Formula  Symmetry  Functional  Remark  Formation enthalpy [eV per atom]
B2 N1 Sb1  P-6m2, No. 187  rVV10  -  1.59
Cu3 Mn2 Ni3  P4mm, No. 99  DFT-LDA  doubtful: it includes the strain energy of another functional's geometry  0.09
As1 Nb4 P5 Ta2  Imm2, No. 44  DFT (PBEsol)  -  -1.00
Co1 Pt1 Si4  R-3m, No. 166  DFT (r2SCAN)  doubtful: it includes the strain energy of another functional's geometry  -0.42
Ir1 Ni2 Ta3  Pmma, No. 51  DFT (PBE)  -  -0.31
ordered Ti0.5Hf0.5Si  Pmmm, No. 47  PW91  -  -0.45
In1 O4 P1  I41/amd, No. 141  DFT (PBEsol)  -  -2.08
C1 Ge1 Si1 Sn1  P3m1, No. 156  DFT (r2SCAN)  -  0.38
Hf3GeO8  P4/mmm  vdW-DF-C09  doubtful: it includes the strain energy of another functional's geometry  -3.08
Mo1 Se8 V1 W2  P2/m, No. 10  DFT (PBEsol)  doubtful: it includes the strain energy of another functional's geometry  -0.48
Pb3 Zn1  P63/mmc, No. 194  DFT-LDA  -  0.19
ordered Sc0.4In0.4Al0.2N  I4mm, No. 107  DFT (PBEsol)  doubtful: it includes the strain energy of another functional's geometry  -1.14